Q: What does r2SCAN meta-GGA give for MgMn5Rh6 (Immm, No. 71)?
A: The DOS(EF) is 0.66 per eV per atom.

Q: What does r2SCAN meta-GGA give for Y6NS5 (C2/m)?
A: The DOS(EF) is 0.35 per eV per atom.

Task: estimate the r2SCAN meta-GGA result for LaAgIn (P-62m, No. 189).
Answer: DOS(EF) 0.57 per eV per atom

Q: What does r2SCAN meta-GGA give for FrGaGe (P-6m2)?
A: The DOS(EF) is 0.016 per eV per atom.

Task: estimate the r2SCAN meta-GGA result for BaAu5Sn2 (Immm, No. 71).
Answer: DOS(EF) 0.36 per eV per atom

Task: estimate the r2SCAN meta-GGA result for DyMoC2 (Pnma, No. 62).
Answer: DOS(EF) 0.34 per eV per atom

Task: estimate the r2SCAN meta-GGA result for La2MgNi2 (Immm).
Answer: DOS(EF) 0.85 per eV per atom

Q: What does r2SCAN meta-GGA give for Sc4Ti2Sn3C3 (C2/c)?
A: The DOS(EF) is 0.33 per eV per atom.

Task: estimate the r2SCAN meta-GGA result for Ag2PF6 (C2/c).
Answer: DOS(EF) 0.012 per eV per atom

Task: estimate the r2SCAN meta-GGA result for Gd2Cr2C3 (C2/m, No. 12).
Answer: DOS(EF) 0.54 per eV per atom

Task: estimate the r2SCAN meta-GGA result for Ca2Ir2Pt (Immm, No. 71).
Answer: DOS(EF) 0.39 per eV per atom

Q: What does r2SCAN meta-GGA give for Y2TiPt4Si3 (P-4m2, No. 115)?
A: The DOS(EF) is 0.75 per eV per atom.

Q: What does r2SCAN meta-GGA give for CaMn3Al9 (C2/m, No. 12)?
A: The DOS(EF) is 0.39 per eV per atom.

Task: estimate the r2SCAN meta-GGA result for CrMn2CuN (P-4m2, No. 115).
Answer: DOS(EF) 0.34 per eV per atom

Task: estimate the r2SCAN meta-GGA result for Ti3B2 (P4/mbm, No. 127).
Answer: DOS(EF) 0.52 per eV per atom

Q: What does r2SCAN meta-GGA give for BiIrO4 (C2/c, No. 15)?
A: The DOS(EF) is 0.28 per eV per atom.